{"compound": "NiAl", "space_group": "#221", "system": "Re diffusion by exchange with a vacancy, substituting for Al, as a complex with a vacant Al site", "method": "r2SCAN", "remark": "in the lowest pair an atom of Ni has filled the Al vacancy and left its own site empty", "rhenium Bader net charge in the minimum-energy state [e]": -0.30, "Re magnetic moment in the lowest-energy configuration [μ_B]": 0, "ground-state relaxation volume [Å^3]": -3.4, "shortest Re–Ni interatomic distance in the most stable configuration [Å]": 2.46, "shortest Re–Al interatomic distance in the most stable configuration [Å]": 2.87}
{"compound": "IrO2", "space_group": "P42/mnm", "system": "Re migration by the interstitial mechanism", "method": "r2SCAN", "Bader atomic charge of rhenium in the transition-state configuration [e]": 1.77, "magnetic moment of Re at the transition state [μ_B]": 0.52, "relaxation volume at the saddle point [Å^3]": 16.2, "shortest Re–O separation in the transition-state geometry [Å]": 1.99, "shortest Re–Ir separation in the transition-state geometry [Å]": 2.51}
{"compound": "MoP", "space_group": "#187", "system": "Re diffusion by exchange with a vacancy, substituting for Mo, as a complex with a vacant Mo site", "method": "r2SCAN", "Bader atomic charge of rhenium in the transition-state configuration [e]": 0.45, "magnetic moment of Re at the transition state [μ_B]": 0.89, "relaxation volume at the saddle point [Å^3]": 2.5, "shortest Re–P separation in the transition-state geometry [Å]": 2.21, "shortest Re–Mo separation in the transition-state geometry [Å]": 2.65}
{"compound": "RuTi", "space_group": "#221", "system": "substitutional Re impurity at the Ru site", "method": "r2SCAN", "partial charge on rhenium from Bader analysis [e]": -1.56, "local magnetic moment on Re [μ_B]": 0, "defect relaxation volume [Å^3]": 1.3, "nearest Re–Ti separation [Å]": 2.65, "nearest Re–Ru separation [Å]": 3.08}